We ran r2SCAN on orthorhombic Pb3InSrCs3 [No. 36] and found that its volumetric mass density is 5.28 g cm⁻³, its formation energy with respect to competing phases is 40 meV atom⁻¹ and its E_coh per atom is 2.26 eV/atom.
When Cs2MgPb [Cmcm] is calculated with r2SCAN, the volumetric mass density is 4.21 g cm⁻³ and the E_coh per atom is 1.72 eV/atom.
We ran r2SCAN on trigonal Sn2Li7 [No. 164] and found that its volumetric mass density is 2.97 g cm⁻³, its formation energy with respect to competing phases is -2 meV atom⁻¹, its E_coh per atom is 2.37 eV/atom and its electronic density of states at the Fermi level N(E_F) is 0.22 per eV per atom. When Sn2Li7 (Ge2Li7 type, Cmmm) is measured, the density is 2.99 g/cm³.
We ran r²SCAN+rVV10 on orthorhombic FeMnCsTe3 [No. 44] and found that its volumetric mass density is 4.78 g cm⁻³, its formation energy with respect to competing phases is 79 meV atom⁻¹ and its E_coh per atom is 3.37 eV/atom.
When cubic PtMnF6 [No. 225] is calculated with r2SCAN, the volumetric mass density is 4.80 g cm⁻³, the formation energy with respect to competing phases is 24 meV atom⁻¹ and the E_coh per atom is 3.86 eV/atom. In the lab, PtMnF6 (LiSbF6 type, R-3) shows a density of 5.64 g/cm³ (powder).
When orthorhombic PtK2P2 [No. 63] is calculated with PBE, the volumetric mass density is 4.36 g cm⁻³, the E_coh per atom is 3.19 eV/atom and the electronic density of states at the Fermi level N(E_F) is 0.68 per eV per atom.
When tetragonal MnCs2F5 [No. 123] is calculated with r²SCAN+U+rVV10, the volumetric mass density is 4.11 g cm⁻³ and the formation energy with respect to competing phases is -21 meV atom⁻¹.
We ran PBE on cubic Pt3Gd [No. 221] and found that its volumetric mass density is 17.31 g cm⁻³, its formation energy with respect to competing phases is -34 meV atom⁻¹, its E_coh per atom is 6.02 eV/atom and its electronic density of states at the Fermi level N(E_F) is 0.77 per eV per atom.
When tetragonal Li2Te [No. 129] is calculated with PBE, the volumetric mass density is 3.64 g cm⁻³, the formation energy with respect to competing phases is 55 meV atom⁻¹ and the E_coh per atom is 2.87 eV/atom. As measured, Li2Te (Fm-3m) has a cohesive energy of 2.97 eV per atom (heats of formation). As measured, Li2Te (fluorite, Fm-3m) has a density of 3.39 g/cm³ (X-ray).
We ran PBE on monoclinic Mn2Gd5O12 [No. 12] and found that its volumetric mass density is 7.16 g cm⁻³, its formation energy with respect to competing phases is -12 meV atom⁻¹, its E_coh per atom is 6.23 eV/atom and its electronic density of states at the Fermi level N(E_F) is 0.38 per eV per atom.
We ran r2SCAN on Fe7As [Im-3m] and found that its volumetric mass density is 7.99 g cm⁻³, its E_coh per atom is 4.47 eV/atom and its electronic density of states at the Fermi level N(E_F) is 0.418 per eV per atom.
When orthorhombic Sn2AgTmTe4 [No. 65] is calculated with r2SCAN, the volumetric mass density is 6.99 g cm⁻³ and the formation energy with respect to competing phases is 41 meV atom⁻¹.
We ran r2SCAN on triclinic W3NbO8 [No. 1] and found that its volumetric mass density is 9.49 g cm⁻³, its E_coh per atom is 6.67 eV/atom and its electronic density of states at the Fermi level N(E_F) is 0.247 per eV per atom.
When orthorhombic Ni2MgO4 [No. 74] is calculated with r²SCAN+U, the volumetric mass density is 4.91 g cm⁻³.
When cubic perovskite PaRbO3 is calculated with r2SCAN, the volumetric mass density is 7.19 g cm⁻³, the formation energy with respect to competing phases is -161 meV atom⁻¹ and the E_coh per atom is 6.49 eV/atom.
When monoclinic Ca2SbSI5 [No. 12] is calculated with r²SCAN+rVV10, the volumetric mass density is 4.22 g cm⁻³ and the E_coh per atom is 3.28 eV/atom.